Simulation summary

Compound, Space group, Case, Functional, Remark, Result
fluorinated anatase TiO2(001) with 4.7 terminal F per nm², -, "etch step HBr(g) → Br (on 1 Ti) + H (on 1 O), with the surface's Ti-F formed (HBr splitting its H-Br bond, starting over Ti and O), 1.28 nm² cell", ωB97M-V//r2SCAN+rVV10, not checked against measurements, binding energy of the reactant on the surface before reaction (negative if bound) -0.32 eV; ΔE from the separated reactants to the product -0.74 eV
diamond cubic Si, -, "Ni_{i}–S_{Si} pair, charge +1, spin 1/2, about C1 symmetry, nucleus: Ni with 1 S at 2.22 Å and 5 Si at 2.28 to 2.57 Å, part of the defect and with the most spin", DFT-HSE06, -, spin density integrated over the atom's Voronoi cell 0.271 electrons; net s-electron spin within the atom's projector augmented-wave sphere 0.017 electrons; atomic p spin population ρp (PAW sphere) 0.004 electrons; atomic d spin population ρd (PAW sphere) 0.226 electrons
aluminum segregated at the W(001)∥TiN(001) coincidence interface, -, "one solute atom per 0.80 nm², matched at 8:9 surface cells, rotated by 45°, TiN strained by -0.2% and -0.2%", RPBE, "the same calculation in r2SCAN missed its lab check; an idealized interface, with no sites tried inside the TiN", "Rice-Wang embrittlement energy per solute atom, signed negative for embrittlers and positive for cohesion enhancers, solute ending up on the W fracture surface -1.05 eV"
protonolysis reaction MoF5(g) + CH3OH(g) → Mo(CH3O)F4(g) + HF(g), -, -, CCSD(T)//ωB97X-D3(BJ), "the same calculation in ωB97M-V missed its lab check on activation energies; its basis overbinds saddles with such heavy atoms, so the barrier is probably too low", H(TS) − H(separated reactants) at 298 K on the doublet (S = 1/2) surface -30.6 kJ mol⁻¹
monoclinic HfO2, P21/c, "S on O's site, charge -1, at a 3-fold site of O, C1 symmetry", HSE06 at r2SCAN's lattice, -, mean S–Hf distance (defect S to 2 Hf neighbours) 2.374 Å
h-BN, -, "Si_{B}–B_{N} pair, at the measured lattice, charge +1, atom: B with 2 B at 1.57 Å and 1 Si at 1.85 Å, part of the defect", HSE06 ΔSCF on r2SCAN geometries, "such values missed their lab check, which had only other elements", B 1s core-level binding energy shift from the defect-free crystal -2.25 eV
HfZrO4, Pc, "Cr on Hf's site, net spin 2 μB at charge 0 and 3 μB at charge -1", DFT-HSE06, -, mass-weighted atomic displacement between the relaxed 0 and -1 charge states 2.49 amu^½ Å; maximum atomic displacement between charge states 0 and -1 0.24 Å
OCHCH2CO adsorbed on the Ir(100) surface, -, -, RPBE//rev-vdW-DF2, the same calculation in rev-vdW-DF2 missed its lab check, "formation energy E_f with respect to gaseous H2O, CH4 and H2 4.65 eV"
wurtzite GaN, P63mc, "P on N's site next to P on N's site, charge 0, Cs symmetry, local vibrational mode: the highest of 4, mainly a stretch of Ga-P, in a phonon gap", RPBE at r2SCAN's lattice, "its lab check passed, but had no case like this", mode frequency (harmonic) 488 1/cm
"ligand redistribution between AlHF2 and AlH3 in the gas phase, giving 2 AlH2F", -, -, PBE0-D3(BJ)//ωB97X-D3(BJ), not checked against measurements, enthalpy change from reactants to products at 298 K -2.9 kJ mol⁻¹
one tin atom incorporated on the silicon sublattice of TiSi at 0.7 Å below the Si/Ti-terminated (210) face, -, axes b < c < a, r2SCAN+rVV10 on rescaled rev-vdW-DF2 geometries, the same calculation in rev-vdW-DF2 missed its lab check on pure metals, ΔE_sub for host + α-Sn(s) → Sn-substituted host + Si(s) 0.97 eV; segregation energy relative to the equivalent site 5.0 Å below the surface (negative if this site is favored) -1.03 eV
gaseous LaCp2(SH), -, name: bis(cyclopentadienyl)(sulfanyl)lanthanum, binary-encounter-Bethe (BEB) theory on G0W0 levels//ωB97X-D3(BJ), not checked against measurements, Maxwellian electron-impact ionization rate coefficient at Te = 2 eV 1.9e-15 m³/s; Maxwellian electron-impact ionization rate coefficient at Te = 3 eV 1.2e-14 m³/s; Maxwellian electron-impact ionization rate coefficient at Te = 5 eV 6.3e-14 m³/s; Maxwellian electron-impact ionization rate coefficient at Te = 10 eV 2.8e-13 m³/s
"(0001)-oriented wurtzite-phase ZnO, surface-hydroxylated to 5.6 bridging OH groups/nm²", -, "surface O atom (bonded to 2 H and Zn; donating 2 H bonds to O; 0.6 Å above the adsorbate-free surface's top heavy atom) beside reacted SiH2Cl2 (split into ClH2Si (on O) and Cl (on Zn)), coverage 0.92 per nm²", r2SCAN ΔSCF on r2SCAN+rVV10 geometries, "its lab check passed, but had no case like this; the slab has an unscreened polarization field; other products may be lower", final-state component of the O 1s CLS (referenced to the substrate line) 1.79 eV
the reaction RuF5* → RuF4* + F* on Al-terminated RuAl(100) precovered with 14.9 H per nm², -, 1.07 nm² cell, r2SCAN+rVV10//rev-vdW-DF2, "the same calculation in rev-vdW-DF2 missed its lab check on clean surfaces' barriers; the layer rearranges into a higher form than its reference, and a lower one may exist; any barrier to entering the layer is left out", transition-state energy relative to the gas-phase reactant -9.50 eV
4H-SiC, P63mc, "Mg_{Si}–B_{Si} pair, 4H polytype, charge -2, C1 symmetry", PBEsol at r2SCAN's lattice, -, shortest B–C bond length at the defect 1.656 Å
alpha-Al2O3, R-3c, "Zn on Al's site next to a vacancy of O, charge 0, spin 1/2, about C1 symmetry, nucleus: Al with 5 O at 1.79 to 1.98 Å, 2.79 Å from the atom with the most spin", PBEsol on HSE06 geometries, the isotropic part lacks core polarization, ²⁷Al Fermi contact coupling A_iso 30.4 MHz; ²⁷Al anisotropic hyperfine constant b (A∥ = a + 2b) 4.88 MHz
(111)-oriented bixbyite Y2O3 with a clean surface, -, "ligand transfer O* + BF3 → O-BF2* + F*, which hands F to a top Y atom (originally bonded to 5 O), 1.94 nm² cell", r2SCAN+rVV10, -, "interatomic F-Y distance in the activated complex (bond made by the reaction) 3.30 Å; interatomic B-O distance in the activated complex (bond made by the reaction) 1.36 Å; B-F separation at the saddle point (bond broken in the reaction) 2.06 Å; ω_imag at the TS, lower bound on its absolute value 190 1/cm"
2H-MoS2, P63/mmc, "P on S's site next to a vacancy of Mo, 2H polytype, at the measured lattice, charge -3", DFT-r2SCAN, "such values missed their lab check, which had only other elements; an unsure alignment", "initial-state EB(defective) − EB(pristine) for S 2p, averaged over 2 atoms 3.9 Å from the defect center -1.06 eV; initial-state EB(defective) − EB(pristine) for Mo 3d, averaged over 2 atoms 4.1 Å from the defect center -1.17 eV"
monoclinic ZrO2, -, "As_{Zr}, net spin 0 μB at charge +1 and 1 μB at charge 0", DFT-HSE06, one charge is never the lowest (negative U), mass-weighted atomic displacement between the relaxed +1 and 0 charge states 4.91 amu^½ Å; maximum atomic displacement between charge states +1 and 0 0.60 Å
α-cristobalite SiO2(101) slab bearing 4.9 single silanols (≡Si-OH) per square nanometer of surface, -, "band of the skeletal bend at N bonded to two C and Hf (mixed with the skeletal bend at Hf bonded to N and four O; one mode per cell) at the reacting site before the step O-Hf(NEtMe)(OH)2* + H2O → O-Hf(OH)3* + HNEtMe (earlier: Hf(NEtMe)4 binds at O-H and loses NEtMe as HNEtMe, then H2O replaces the grafted group's NEtMe with OH, releasing HNEtMe (twice)), 1.6 nm² cell", rev-vdW-DF2, such values missed their lab check in r2SCAN+rVV10, harmonic normal-mode frequency 424 1/cm
gaseous AlCl(NEtMe), -, name: chloro(ethylmethylamido)aluminium, G0W0@ωB97X-D3(BJ)//ωB97X-D3(BJ), not checked against measurements, "ionization energy of occupied level 19, counted from the highest, degenerate levels grouped 24.5 eV; ionization energy of occupied level 20, counted from the highest, degenerate levels grouped 27.6 eV"
cubic C1 Hf1, Fm-3m, "vacancy-mediated Fe diffusion, on C's site, paired with a vacancy of C", PBEsol on r2SCAN geometries, not checked against measurements; activation energies built on it missed their lab check, "3D migration barrier 2.26 eV; highest transition-state energy among the impurity hops, referenced to the ground-state impurity–vacancy complex 0.26 eV"
amorphous Ga-Zn oxide (Ga:Zn = 5:1), -, "Ga atom (bonded to 4 O; 3.82 Å from the defect) at an O vacancy holding two H (charge 0; as two H on metals; the missing O was bonded to 2 Ga and 1 Zn; nearest metals Ga at 1.7 Å, Ga at 1.9 Å, Zn at 2.0 Å, Ga at 3.0 Å and Ga at 3.2 Å)", LAK on r2SCAN geometries, such values missed their lab check; a learned potential made the glass, ⁷¹Ga NMR quadrupolar coupling parameter C_Q -12.6 MHz
SiO2 on 4H-SiC(11-20), -, O atom (bonded to 1 C at 1.47 Å and 1 Si at 1.65 Å with an angle of 111°; 2.1 Å from the defect's centre; 0.5 Å into the amorphous SiO2 from the interface) at an O vacancy (charge +2; 0.6 Å into the amorphous SiO2 from the interface) in a stack, r2SCAN ΔSCF on HSE06 geometries, atoms' shifts narrowly missed their lab check; one small model of the interface, "ΔBE (O 1s, same atom, with defect minus without) 1.94 eV"